[PBEsol] HfNbTi2O8 (space group #35), under +1.5% shear between [100] and [001] (remark: doubtful): N(E) within ~0.4 eV of EF = 0.345 states/eV per atom, near-EF spin polarization = 37.91 %
[r²SCAN] InLiO (space group #123): N(E) within ~0.4 eV of EF = 0.138 states/eV per atom
[PBEsol] Mn2Fe2Co10NiPd (space group #139), +1% (001) biaxial strain: N(E) within ~0.4 eV of EF = 1.360 states/eV per atom, near-EF spin polarization = -5.95 %, highest spin magnetic moment among all atomic sites = 2.702 μB, elastic strain energy = 1.711 meV/atom, mean biaxial stress (tension positive) = 2.713 GPa
[PBEsol] PtFeNi6 (space group Cmmm): N(E) within ~0.4 eV of EF = 1.181 states/eV per atom, near-EF spin polarization = -50.62 %, highest spin magnetic moment among all atomic sites = 2.819 μB
[r²SCAN] FeZn13 (space group C2/m): N(E) within ~0.4 eV of EF = 0.285 states/eV per atom
[PBEsol] MnPdOSe (space group #6), fixed CrPdOSe cell: N(E) within ~0.4 eV of EF = 0.555 states/eV per atom, highest spin magnetic moment among all atomic sites = 2.976 μB
[r2SCAN+D3(BJ)] Mo3ReS4Te4 (space group #6), +0.8% (001) biaxial strain: N(E) within ~0.4 eV of EF = 0.317 states/eV per atom, elastic strain energy = 1.709 meV/atom, mean biaxial stress (tension positive) = 1.617 GPa
[PBE+D3(BJ)] W3ZrS3Se5 (space group #156): N(E) within ~0.4 eV of EF = 0.180 states/eV per atom